Simulation summary

## a free-standing (110) film of 8 cation layers cut from polar orthorhombic (Pca21) Hf0.5Zr0.5O2, polar axis c, Hf and Zr in alternate planes, with 1 NH3 taken up on each face per 37 Å² cell
r²SCAN+rVV10 results
remark: not checked against measurements
spacing between cation layers 1 and 2 (counted from the surface, mean of both faces): 1.462 Å
spacing between cation layers 2 and 3 (counted from the surface, mean of both faces): 2.123 Å
spacing between cation layers 3 and 4 (counted from the surface, mean of both faces): 1.546 Å
spacing between cation layers 4 and 5 (counted from the surface, mean of both faces): 2.079 Å

## slab model of the orthorhombic Pca21 ZrO2 (001) surface (free-standing, 2 cation layers), c as the polar axis, 1 O²⁻ taken from the negative surface and placed on the positive one per 1×2 cell of area 53 Å², polarity that of the as-cut slab
r²SCAN+rVV10 results
remark: not checked against measurements; the film left that phase as it relaxed, and what it became depends on the search
spacing between cation layers 1 and 2 (counted from the polarization's positive face): 2.545 Å

## slab model of the orthorhombic Pca21 HfO2 (001) surface (free-standing, 4 cation layers), bare surfaces, in-plane lattice vectors optimized, as-cleaved areas, polar c-axis, faces assigned from the as-cleaved polarization
r²SCAN+rVV10 results
remark: not checked against measurements; the film left that phase as it relaxed, and what it became depends on the search
spacing between cation layers 1 and 2 (counted from the polarization's positive face): 2.489 Å
spacing between cation layers 2 and 3 (counted from the polarization's positive face): 2.840 Å
spacing between cation layers 3 and 4 (counted from the polarization's positive face): 2.489 Å